Simulation summary

compound & space group & system & method & remark & result \\
\hline
Hf5In3 & Cmmm & neutral V_In (next to 10 Hf and 2 In), 32-atom cell, Hf-rich & DFT-HSE06 & doubtful: it includes the strain energy of another functional's geometry & E_f 2.88 eV \\
Cs4KNaAs2 & P-6m2 & - & PET-OMat-S (machine-learned potential) & - & mean atomic volume 44.5 Å3/atom \\
MgCd3Zn2O6 & Cm & Mn_Zn (site 1 of 2), 1 in 4 & DFT-r2SCAN & - & a-axis lattice constant 18.21 Å; unit-cell parameter b 3.424 Å; unit-cell edge length c 5.370 Å; average distance from the dopant site to its 4 nearest neighbors 2.028 Å; volume change per atom 1.076 % \\
Mg2CdHg4Te7 & Cm & - & DFT-HSE06 & - & calculated max. energy gap near EF 0.590 eV; calculated E_LUMO − E_HOMO 0.590 eV \\
IrAg2Zn5 & C2/m & neutral V_Ir, 32-atom cell & DFT-r2SCAN & - & DOS near EF (about ±0.4 eV) 0.278 states/eV per atom \\
InGa3Al3As7 & Cm & - & DFT-r2SCAN & - & a-axis lattice constant 7.022 Å; unit-cell parameter b 4.054 Å; unit-cell edge length c 23.33 Å \\
Sc6Pd5In & C2/m & neutral Pd vacancy (site 3 of 3), 24-atom cell & DFT-r2SCAN & - & DOS near EF (about ±0.4 eV) 0.668 states/eV per atom \\
(11-20) La2Ag2SiSn surface & P3m1 & 7.0 Å film & SG4 & - & work function φ 3.69 eV \\
Cs2HgSnTe4 & I-42m & In_Hg, 1 in 4 & DFT-r2SCAN & doubtful & substitutional energy -0.38 eV \\
Bi2O2Te & I4/mmm & - & SevenNet-l3i5 (machine-learned potential) & - & mean atomic volume 20.8 Å3/atom \\
Ni2Zn3Ge & Fd-3m & - & DFT (LDA) & doubtful: it includes the strain energy of another functional's geometry & formation energy from the elements -0.26 eV atom⁻¹ \\
La3RhAl3Ge2 & P31m & - & DFT (LDA) & - & DOS near EF (about ±0.4 eV) 0.461 states/eV per atom \\